crystal; space group; case; functional; remark; result
monoclinic Pt₂GeAsSe₂; P2₁, No. 4; -; DFT-r2SCAN; -; "ρ 10.17 g/cm³; cohesive energy 4.37 eV/atom; electronic DOS g(E_F) 0.37 per eV per atom"
hexagonal Ba₂IrNbO₆; P6₃mc, No. 186; potassium replacing barium; r2SCAN, against HSE06's band edges; -; "min(E_T − E_V, E_C − E_T) for the deepest defect level 0.27 eV; dopant acceptor ionization energy E_A − E_V 0.27 eV"
1T-titanium disulfide; P-3m1, No. 164; -; the study of doping limits (r2SCAN+rVV10, against HSE06's band edges); -; n-type Fermi-level pinning position below the conduction band edge -0.88 eV
tetragonal N₂O₃ (nitrous anhydride); P-42₁m, No. 113; -; DFT-HSE06; -; calculated bandgap energy 3.95 eV
orthorhombic BeSiAs₂; Pca2₁, No. 29; -; r2SCAN+rVV10; -; bulk modulus 85 GPa
Sc4NbGe3; I4/mcm; (411) surface; DFT (LDA); -; vacuum work function 3.86 eV
(001)-oriented monoclinic Sr₁₁P₆O₂ surface; C2, No. 5; -; DFT-r2SCAN; -; ionization energy 3.02 eV
Ba3SrO4; Pm-3m; -; DFT-HSE06; -; calculated bandgap energy 3.46 eV
rhombohedral BaBeO₂; R-3c, No. 167; -; DFT-r2SCAN; -; "shear modulus 28 GPa; elastic modulus 74 GPa"
(111)-oriented orthorhombic VCoB₃ surface; Cmcm, No. 63; spin polarisation off; DFT-PBEsol; -; E_surf 2.89 J/m^2
triclinic AgMgGe₂₂O₄₆; P-1, No. 2; -; r2SCANh; the magnetic order is undecided; magnetic moment 0.01 Bohr magnetons per atom
rhombohedral Sc₂Se₃ (scandium(III) selenide); R-3m, No. 166; -; G0W0@r2SCAN (with r2SCAN's spin-orbit coupling added); -; "calculated E_g^dir (G0W0+SOC) 3.11 eV; calculated minimum direct gap minus fundamental gap from G0W0 with spin-orbit coupling 0.75 eV"
Ga12SbAs4P7; Cm; -; r2SCAN+rVV10; -; magnetic moment 0.00 Bohr magnetons per atom
rhombohedral MgHf₃C₂N₂; R-3m, No. 166; -; DFT-r2SCAN; -; formation energy per atom -1.34 eV/atom
CaTiV2O7; Pnma; -; r2SCAN+U; -; "shear modulus 41 GPa; elastic modulus 99 GPa"
Mo4Cr4Re4Si23; C2; -; DFT-r2SCAN; -; formation energy per atom -0.32 eV/atom
antiperovskite Sr₃SbN; -; -; r2SCAN+rVV10; -; "ρ 4.81 g/cm³; decomposition energy (negative if stable) -105 meV per atom; cohesive energy 3.85 eV/atom"
orthorhombic BaPr₂Lu₂O₇; Cmc2₁, No. 36; -; r2SCAN+rVV10; 4f levels left out; calculated bandgap energy 4.24 eV
tetragonal LiSiBO₄; I-4, No. 82; -; DFT-r2SCAN; -; "ρ 2.77 g/cm³; decomposition energy (negative if stable) -8 meV per atom; cohesive energy 6.17 eV/atom"
tetragonal HgBeO₂; I-4m2, No. 119; -; DD-r2SCANH with spin-orbit coupling; -; E_g^dir − E_g (DD-r2SCANH) 0.25 eV
cubic Rh₂Th₂O₇; Fd-3m, No. 227; -; DFT-HSE06; -; calculated bandgap energy 2.76 eV
(021)-oriented orthorhombic HfTa₃Co₂ surface; Fmm2, No. 42; spin polarisation off; DFT-r2SCAN; -; E_surf 2.71 J/m^2
orthorhombic ZrTa₂C₃; Immm, No. 71; -; DFT-r2SCAN; -; bulk modulus 302 GPa
(001)-oriented tetragonal CaLaN₃ surface; P4/nmm, No. 129; -; DFT-r2SCAN; -; E_surf 0.47 J/m^2
(001)-oriented tetragonal Ti₂CN surface; P4/nmm, No. 129; -; DFT-r2SCAN; -; E_surf 1.24 J/m^2
LuBi2Cu3O3Se3; Pmmn; -; DFT-r2SCAN; -; magnetic moment 0.00 Bohr magnetons per atom
KBa7Ni9Ru3Zn4GeAs15; Pmm2; -; DFT-r2SCAN; -; magnetic moment 0.01 Bohr magnetons per atom
ZrSn2O6; Cmmm; -; DFT-HSE06; -; magnetic moment 0.00 Bohr magnetons per atom
Ta4AlC3; P63/mmc; interstitial He; DFT-r2SCAN; -; change in total magnetic moment of the cell on adding one He atom 0.00 Bohr magnetons
orthorhombic Ca₂CdO₃; Fddd, No. 70; -; r2SCAN+rVV10; -; bulk modulus 130 GPa
hexagonal Zr₂Pb; P6₃/mmc, No. 194; -; DFT-r2SCAN; -; formation energy per atom -0.30 eV/atom
Sr2CaONF; Pnma; -; DFT-HSE06; -; calculated bandgap energy 2.97 eV